With DFT (r2SCAN), we obtain for Ti2Pt3Ag [Pma2, no. 28] a net magnetic moment of 0.0 μB/atom.

Calculations on Mg2Ti2Se5 [P1] with r²SCAN+rVV10 (remark: the magnetic order is undecided) yield a net magnetic moment of 0.1 μB/atom.

Calculations on Mn2VS4 [Cm, no. 8] with r²SCAN+rVV10 (remark: the magnetic order is undecided) yield a net magnetic moment of 0.0 μB/atom.

With DFT (r2SCAN), we obtain for BaCaB4C4 [P4/nbm, no. 125] a net magnetic moment of 0.0 μB/atom.

Calculations on GeRuO3 [P21/c, no. 14] with DFT (r2SCAN) yield a net magnetic moment of 0.0 μB/atom.

Calculations on Hf4CoC2 [Cmcm, no. 63] with DFT (r2SCAN) yield a net magnetic moment of 0.0 μB/atom.

With DFT (r2SCAN), we obtain for InZr2SiN5 [P63/mmc] a net magnetic moment of 0.0 μB/atom.

Calculations on Mg2ZrAu [P42/mmc, no. 131] with DFT (r2SCAN) (remark: the magnetic order is undecided) yield a net magnetic moment of 0.0 μB/atom.

Calculations on Mo3S7 [P1, no. 1] with r²SCAN+rVV10 yield a net magnetic moment of 0.0 μB/atom.

Calculations on NbO(SeO3)F [C2/c, no. 15] with r²SCAN+rVV10 yield a net magnetic moment of 0.0 μB/atom.

With DFT (r2SCAN), we obtain for Nb2VGa [P42/mmc, no. 131] a net magnetic moment of 0.0 μB/atom.

With DFT (r2SCAN), we obtain for TiW3N4 [Pm-3m, no. 221] a net magnetic moment of 0.0 μB/atom.

Calculations on Ti2AsF [Pc, no. 7] with r²SCAN+rVV10 (remark: the magnetic order is undecided) yield a net magnetic moment of 0.1 μB/atom.

Calculations on Mg7Mn5V4O16 [R3m] with r²SCAN+U yield a net magnetic moment of 0.0 μB/atom.

Calculations on TaVGe2 [Pbam, no. 55] with DFT (r2SCAN) yield a net magnetic moment of 0.0 μB/atom.

Calculations on Be4Al7BO16 [P1, no. 1] with DFT (r2SCAN) yield a net magnetic moment of 0.0 μB/atom.

Calculations on K2Ag [P6/mmm, no. 191] with DFT (r2SCAN) yield a net magnetic moment of 0.0 μB/atom.

With r²SCAN+rVV10, we obtain for Mn5S8 [C2/m, no. 12] (remark: the magnetic order is undecided) a net magnetic moment of 0.7 μB/atom.

With HSE06+D3, we obtain for BaFe2O3(OH)2·9H2O [P-1, no. 2] (remark: the magnetic order is undecided) a net magnetic moment of 0.0 μB/atom.

Calculations on beta-Ca(BH4)2 [P42/m, no. 84] with DFT (r2SCAN) yield a net magnetic moment of 0.0 μB/atom.

Calculations on IrPtSnSiSb [Pnma, no. 62] with r²SCAN+rVV10 yield a net magnetic moment of 0.0 μB/atom.

Calculations on YCu [I41/amd, no. 141] with DFT (r2SCAN) (remark: the magnetic order is undecided) yield a net magnetic moment of 0.0 μB/atom.

With DFT (r2SCAN), we obtain for NiCuAu2 [P4/mmm] a net magnetic moment of 0.0 μB/atom.

With DFT (r2SCAN), we obtain for CoPd [P4/mmm] a net magnetic moment of 1.2 μB/atom. In the lab, CoPd (Fm-3m) shows a saturation moment per atom of 1.16 μB (extrapolated to 0 K and infinite field, magnetic induction).